When YAlO3 in R-3 is calculated with GW (G0W0@PBE), the calculated Eg is 6.74 eV.
We ran DFT-r2SCAN on BAlAs2 in Pmn21 and found that its density ρ is 4.335 g/cm3, its mean nearest-neighbor separation is 2.168 Å, its lattice parameter along the a axis is 3.662 Å, its unit-cell parameter b is 7.507 Å, its c-axis lattice parameter is 5.229 Å and its average distance from the B site to its 4 nearest neighbors is 2.138 Å.
We ran HSEsol on ZrS2 in P-3m1 and found that its calculated smallest valence-to-conduction band gap at the same k-point is 2.232 eV.
We ran SevenNet-0 (machine-learned potential) on ThAu2 in P6/mmm (at 3 GPa) and found that its lowest zone-centre optic mode frequency (negative when imaginary) is 43.52 cm-1.
We ran DFT-PBEsol on SrSnTi2O6 in P4/mmm (at 2 GPa) (remark: doubtful) and found that its hole effective mass mh* harmonically averaged over directions is 0.793 mₑ.
We ran DFT (LDA) on TiWRu2 in P4/mmm and found that its DOS near EF (about ±0.2 eV) is 0.723 states/eV per atom and its ⟨vF⟩ is 4.520 10⁵ m/s.
We ran Stillinger-Weber (force field) on a sheet of WSeTe (+1% uniaxial strain along a shortest lattice vector) and found that its energy difference ΔE with respect to the unstrained lattice is 1.071 meV atom⁻¹ and its 2D uniaxial stress σ (positive in tension) is 1.008 N/m.
We ran SevenNet-0 (machine-learned potential) on AuPb2Si2 in Aea2 and found that its lowest zone-centre optic mode frequency (negative when imaginary) is 24.56 cm-1.